First-principles data

Q: What does r2SCAN meta-GGA give for InCuHf2 in P4/mmm, tetragonal?
A: The unscreened Drude plasma frequency ħω_p is 3.68 eV, the smallest eigenvalue of the unscreened plasma frequency tensor is 3.28 eV, the lowest-energy plasmon is 14.36 eV, the −ε′/ε″ (633 nm) is 0.24, the α_s (opaque sample) is 42 % and the light transmittance τ_v of a 10 nm layer is 31 %.

Q: What does r2SCAN meta-GGA give for AuMo2Nb3 in P4/mmm, tetragonal?
A: The mean Bader charge on niobium atoms is 0.78 e, the mean Bader charge on molybdenum atoms is -0.54 e and the mean Bader charge on gold atoms is -1.26 e.

Q: What does r2SCAN meta-GGA give for Y3Ag2Ga in P4/mmm?
A: The E_f is -0.4 eV/atom.

Q: What does r2SCAN meta-GGA give for Sn2Rh3Sr in P6/mmm, hexagonal?
A: The closest Rh–Sn contact distance is 2.64 Å and the closest Sr–Sn contact distance is 3.42 Å.

Task: estimate the r²SCAN+rVV10 result for Bi2InKFr2 in Ibam, orthorhombic.
Answer: energy above the ground-state hull 0.0 meV atom⁻¹, mass density 6.25 g/cm3 and formation enthalpy with spin-orbit coupling -0.527 eV/atom

Task: estimate the r2SCAN meta-GGA result for silinaite (NaLiSi2O5·2H2O).
Answer: Pugh's ratio B/G 1.35, P-wave velocity V_P 6.83 km/s, sound velocity v_T (shear mode) 4.17 km/s, Debye velocity 4.61 km/s, θ_D 639 K and amorphous limit of the lattice thermal conductivity 1.8 W m-1 K-1

Task: estimate the r2SCAN meta-GGA result for IrSi64 in P-43m, cubic.
Answer: bulk modulus −V(∂P/∂V) 97.9 GPa

Task: estimate the r2SCAN meta-GGA result for Al3V2Ti2 in Cmmm, orthorhombic.
Answer: main component V_zz of the EFG tensor at Ti 2.34 ×10²¹ V/m², (V_xx − V_yy)/V_zz at the Ti site 0.53, magnitude of e²qQ/h at the Ti site 14.0 MHz, highest NQR transition frequency for Ti 2.91 MHz, main component V_zz of the EFG tensor at V -0.96 ×10²¹ V/m² and (V_xx − V_yy)/V_zz at the V site 0.34

Task: estimate the r2SCAN meta-GGA result for Ru2MoV3 in P4/mmm, tetragonal (remark: metallic, and in good metals electrons carry most of the heat).
Answer: Wiedemann–Franz electronic thermal conductivity at 300 K 14 W m-1 K-1, Pugh's ratio B/G 2.31, P-wave velocity V_P 6.63 km/s, sound velocity v_T (shear mode) 3.47 km/s, Debye velocity 3.89 km/s, θ_D 484 K and amorphous limit of the lattice thermal conductivity 1.3 W m-1 K-1

Q: What does r2SCAN meta-GGA give for SnPt3Rh in Cmcm, orthorhombic?
A: The ω_p is 3.69 eV, the rms band velocity at the Fermi level is 3.28 ×10⁵ m/s, the product of resistivity and mean free path is 13.5 ×10⁻¹⁶ Ω m², the plasma frequency along the direction where it is lowest is 2.69 eV, the plasma frequency along the direction where it is highest is 4.23 eV and the electrical resistivity times electron mean free path (ρ·λ) for transport along the best axis is 10.4 ×10⁻¹⁶ Ω m².

Q: What does r²SCAN+rVV10 give for C18H20CuN6O8 in P-1, triclinic?
A: The calculated energy gap is 1.4 eV.

Task: estimate the r2SCAN meta-GGA result for Y2CuAl7 in P4mm.
Answer: lightness in the CIE L*a*b* color space 82, redness (a*) 0.00, CIELAB b* (+ yellow, − blue) 1 and C* 1